{"formula": "InGaZnO4", "sg": "P2/m", "case": "Li on Zn's site next to Li on Zn's site, with its cations ordered, in its lowest form at each charge", "xc": "r²SCAN", "remark": "the supercell may bias an open shell's anisotropy; not checked against measurements", "strain derivative of the defect formation energy, dE_f/dε, for biaxial tension in the (001) plane, q = -1, E_F at the VBM [meV/%]": -18, "strain derivative of the defect formation energy under uniaxial tension along [100], charge state -1, Fermi level at the VBM [meV/%]": -8}
{"formula": "bare Cu(111) surface", "case": "MoO2Cl2 adsorbed on a full inhibitor layer of pyridine (bound by pyridine → C5H4N* + ½ H2; 4.7 per nm²), less one molecule per cell,, simulation cell cross-section 1.48 nm²", "xc": "r2SCAN+rVV10", "remark": "the inhibitors move aside, over an unknown barrier", "d_min(O_molecule–Cu_surface) [Å]": 2.04, "d_min(Mo_molecule–Cu_surface) [Å]": 2.56, "Mo height of the precursor above the pristine layer's top heavy atom [Å]": -2.0, "adsorbate net charge from Bader analysis [e]": -1.09}
{"formula": "gas-phase fragmentation [CHF2Br]⁻ (weakly associated fragments) → [CHFBr]⁻ + F", "xc": "ωB97M-V//ωB97X-D3(BJ)", "remark": "not checked against measurements", "0 K dissociation energy [eV]": 4.47}
{"formula": "La3Pd4", "sg": "#148", "case": "r²SCAN geometry", "xc": "LAK + Boltzmann transport with a constant mean free path", "remark": "not checked against measurements", "transverse orbital magnetoresistance Δρ/ρ at Bλ = 100 T nm (averaged over three axes) [%]": 3.7, "transverse orbital magnetoresistance Δρ/ρ at Bλ = 1000 T nm (averaged over three axes) [%]": 94, "three-axis-averaged longitudinal orbital magnetoresistance at Bλ = 100 T·nm [%]": 2.0, "three-axis-averaged longitudinal orbital magnetoresistance at Bλ = 1000 T·nm [%]": 39}
{"formula": "one Mo atom on free-standing monolayer 1H-MoS2 with a vacancy of one Mo and three of its S neighbours (cut from the upper face)", "case": "where it lands from above, in a periodic sheet of 77 atoms", "xc": "r2SCAN+rVV10", "E_HOMO − E_vac (atom side) [eV]": -5.79, "energy of the lowest unoccupied state referenced to the atom-side vacuum level [eV]": -5.16}
{"formula": "wurtzite aluminium nitride", "case": "C_N defect, total magnetization (μB): 0 for q = +5, 1 for q = +4, metastable minimum for q = +4", "xc": "HSE06", "remark": "it has rearranged away from the named sites; an unsure charge correction", "E(4+/5+) - E_VBM [eV]": 0.41, "E_CBM - E(4+/5+) [eV]": 5.18}
{"formula": "elementary step Ir(CO)* → Ir* + CO* on the Al/Ir-terminated IrAl(110) slab", "xc": "harmonic transition-state theory on optB88-vdW//rev-vdW-DF2", "remark": "the same calculation in rev-vdW-DF2 missed its lab check on barriers", "log₁₀ of the forward rate constant k_f (s⁻¹) at 200 °C": 4.9, "log₁₀ of the forward rate constant k_f (s⁻¹) at 300 °C": 6.2, "log₁₀ of the forward rate constant k_f (s⁻¹) at 400 °C": 7.2, "base-10 logarithm of the per-site reverse rate constant in s⁻¹ at 300 °C and unit coverages": 7.9}
{"formula": "the gas-phase dissociation RuFCl3⁺ → RuCl3 + F⁺", "xc": "ωB97M-V//ωB97X-D3(BJ)", "remark": "not checked against measurements", "0 K dissociation energy [eV]": 10.57}
{"formula": "a free-standing (101) film of 6 cation layers cut from polar orthorhombic (Pca21) HfO2", "case": "polar axis c, with 3 H2O taken up on each face and 1 × (H⁺ taken off on the positive face and H⁺ added on the negative face) per 36 Å² cell", "xc": "r2SCAN+rVV10", "remark": "not checked against measurements", "surface stress f along the 5.01 Å cell axis (f > 0 for tension) [N/m]": 0.54, "surface stress τ transverse to the 5.01 Å unit-cell edge (τ > 0 tensile) [N/m]": 0.92, "surface shear stress magnitude along the 5.01 Å cell vector [N/m]": 0.78}
{"formula": "TaN(10-11) surface reaction CHNH2* → CHNH* + H* (ε phase, N-terminated slab)", "xc": "RPBE//rev-vdW-DF2", "E_TS − E_IS, with the adsorbed reactant as initial state [eV]": 0.89}
{"formula": "amorphous In-Ga-Zn oxide (In:Ga:Zn = 1:3:6)", "case": "O atom (neighbours Zn at 1.88 Å (which has 3 O), Ga at 1.97 Å (4 O), Zn at 2.04 Å (4 O), Zn at 2.07 Å (4 O); 2.38 Å from the defect) at an O vacancy (charge +2; the missing O was bonded to 1 Ga and 3 Zn; nearest metals Ga at 2.1 Å, Zn at 2.4 Å, Zn at 2.4 Å, Zn at 2.6 Å and Zn at 2.9 Å), 1 eV broadening, energy scale calibrated to ZnO's measured peak", "xc": "LAK with a full core hole on r2SCAN geometries", "remark": "not checked against measurements; a learned potential made the glass; includes a lasting rearrangement of the glass", "O K-edge absorption intensity at the top of peak 1 of 2 (as a cross section) [Mb]": 1.04, "O K-edge absorption cross section at the 2nd of 2 peaks [Mb]": 1.12}
{"formula": "polar o-phase (Pca21) Hf0.5Zr0.5O2 (001) film with 4 layers of metal ions and vacuum on both sides", "case": "polar c axis, alternating Hf and Zr planes, 2 O per 26 Å² cell on each surface replaced by 2 F apiece, surfaces labeled by the as-cut polarization", "xc": "PBEsol on r2SCAN+rVV10 geometries", "remark": "not checked against measurements; the film left that phase as it relaxed, and what it became depends on the search; rough, as the bare film leaves this phase", "substitution energy per O replaced with 2 F, relative to the clean slab, with HF as reactant and H2O as by-product (negative if exothermic) [eV]": -2.331}
{"formula": "hydrogenated amorphous silicon carbonitride (a-SiCN:H, 39 at.% H, Si36N22C28H54 cell)", "case": "reaction Si-H + HCl → Si-Cl + H2 of one molecule with one Si-H bond, one typical bond, r(Si–H) = 1.49 Å, CN(attacked Si) = 1 H + 2 N + 1 C, CN(leaving H) = 1 Si", "xc": "PBE0-D3(BJ) on r2SCAN+rVV10 geometries", "remark": "the same calculation in r2SCAN+rVV10 missed its lab check on reaction energies; the glass is a bond-switching model", "E_products − E_reactants (free molecule and empty glass as reactants, byproduct removed to the gas phase) [eV]": -0.91}
{"formula": "boron nitride", "sg": "#216", "case": "Ta_B defect, charge state +2", "xc": "PBEsol", "remark": "from a small supercell, whose images affect the defect strongly", "separation between the tantalum atom and each of its 4 nearest nitrogen atoms [Å]": 1.85, "Ta–N stretching force constant for the 4 nearest N neighbors [eV/Å²]": 34.6}
{"formula": "amorphous 2:1:1 indium-gallium-zinc oxide", "case": "O atom (neighbours Ga at 1.91 Å (which has 5 O), In at 2.08 Å (4 O), In at 2.25 Å (6 O), In at 2.43 Å (5 O); 3.39 Å from the defect) at an O vacancy holding one H (charge +1; as H on metal; the missing O was bonded to 3 In and 1 Zn; nearest metals In at 1.9 Å, In at 2.2 Å, In at 2.3 Å, Ga at 3.5 Å and Zn at 3.5 Å)", "xc": "HSE06 ΔSCF on r2SCAN geometries", "remark": "not checked against measurements; a learned potential made the glass; includes a lasting rearrangement of the glass; without the cell's charged background, about 0.2 eV higher per unit of positive charge", "O 1s BE shift vs. mean O BE of the defect-free film [eV]": 0.80}
{"formula": "bare Ru(0001) surface", "case": "reaction HfCp(NMe2)3 → Hf(C5H5)(NMe2)2* + NMe2* (HfCp(NMe2)3 = (cyclopentadienyl)tris(dimethylamido)hafnium) at a full inhibitor layer of methanethiol (bound by MeSH → CH3S* + ½ H2; 6.3 per nm²), less one molecule per cell,, simulation cell cross-section 1.57 nm²", "xc": "r2SCAN+rVV10", "remark": "not checked against measurements; the inhibitors move aside, over an unknown barrier", "saddle-point energy relative to the isolated reactants [eV]": 1.31, "activation barrier relative to the adsorbed state [eV]": 2.09, "E_TS(inhibited) − E_TS(uninhibited), each at its best site [eV]": 3.80, "ΔE, separated reactants → adsorbed products [eV]": 1.25}
{"formula": "CuAu-I ordered InGaAs2", "case": "La_i defect, ordered phase of the alloy, lowest-energy point on the hopping path", "xc": "r²SCAN", "remark": "a rival form or path lies close; not checked against measurements", "minimum principal component of the elastic dipole tensor, charge state +3, Fermi level at the valence band maximum (positive for expansion) [eV]": 13.3, "P_2 (principal elastic dipole components ordered P_1 ≤ P_2 ≤ P_3, positive = expansive), q = +3, E_F = E_VBM [eV]": 20.0, "largest eigenvalue of the defect force-dipole tensor at charge +3, with the Fermi level at the valence band edge (positive when the defect expands the lattice) [eV]": 22.7}
{"formula": "Hf(OEt)4 adsorbed on bare Co(0001)", "case": "adsorbed as the whole molecule, 0.68 per square nanometre", "xc": "rev-vdW-DF2", "shortest Hf_ads–Co_surf bond distance [Å]": 2.68}
{"formula": "monoclinic (P21/c) ZrO2 with Al on 3.12% of the cation sites and Ta on 3.12% of the cation sites", "case": "stress-free, one quasi-random Zr30AlTaO64 cell", "xc": "r²SCAN", "remark": "not checked against measurements", "shortest cell edge in the pseudocubic setting [Å]": 5.138, "pseudocubic lattice parameter b_pc, with a_pc ≤ b_pc ≤ c_pc [Å]": 5.192, "longest edge of the pseudocubic cell [Å]": 5.333}
{"formula": "interstitial Ni in amorphous CaMgSi2O6", "case": "charge state -1, ground-state site in each structural model, averaged over models", "xc": "r²SCAN", "remark": "a learned potential made the glass", "net atomic charge of Ni from Bader analysis [e]": 0.08, "total magnetic moment [μB]": 1}
{"formula": "chromium–gold neutral-atom pair in isolation", "case": "lowest state identified, spin-unrestricted SCF", "xc": "scalar-relativistic r2SCAN", "S² expectation value at an internuclear distance of 0.7 Å": 3.78, "S² expectation value at an internuclear distance of 0.8 Å": 3.78, "S² expectation value at an internuclear distance of 0.9 Å": 3.78, "S² expectation value at an internuclear distance of 1 Å": 3.78, "S² expectation value at an internuclear distance of 1.1 Å": 3.78, "S² expectation value at an internuclear distance of 1.2 Å": 3.77}
{"formula": "the reaction SiHI2* → SiI2* + H* on Co/Si-terminated CoSi(100)", "xc": "rev-vdW-DF2", "remark": "this method missed its lab check", "E_TS − E_IS, with the adsorbed reactant as initial state [eV]": 0.02}
{"formula": "BHCl2* dissociation to BCl2* + H* at the (111) surface of iridium", "xc": "rev-vdW-DF2", "remark": "not checked against measurements", "reaction energy at infinite separation of the adsorbed species [eV]": -0.67}
{"formula": "hydrogen-terminated Ge(001)-2×1 surface", "case": "reaction Si (second layer) + Ge (top layer) → Si (top layer) + Ge (second layer) (direct exchange between the top two layers; the two bonded atoms swap places directly, with no adatom or vacancy to help), periodic surface cell, 2.56 nm²", "xc": "r2SCAN+rVV10", "E_ZPE(TS) − E_ZPE(initial state) [eV]": -0.06, "ZPE contribution to the reaction energy ΔE [eV]": 0.01}